Simulation summary

Crystal	Symmetry	Functional	Optical absorption per unit volume of a small spherical particle in water between 400 and 700 nm [μm²/μm³]	Optical absorption per unit volume of a small spherical particle in water between 700 and 1350 nm [μm²/μm³]
LaIn6Bi	Cmmm	r2SCAN	11	2.3
BaMg2Ag	No. 63	r2SCAN	21	6.8
Sc6AgAl5	No. 65	r2SCAN	16	3.7
Ba2TaAs3	No. 63	r²SCAN+rVV10	9.4	3.6